Computed values

compound	space group	method	lowest Γ-point phonon frequency excluding acoustic modes (imaginary reported as negative) [1/cm]
TiTaAl2	Cmmm	MACE-MPA-0 (machine-learned potential)	104.4
Hf$_2$SnSrO$_6$	Pmm2	MACE-MPA-0 (machine-learned potential)	-118.3